First-principles data

Crystal & Space group & Method & Result \\
\hline
Ti3Nb3Ir2 & R32 & r2SCAN meta-GGA & cell length a 7.161 angstrom; lattice parameter c 8.782 angstrom \\
Hf₃CSb & Cmcm, #63 & r2SCAN meta-GGA & mean atomic volume 18.0 A^3/atom \\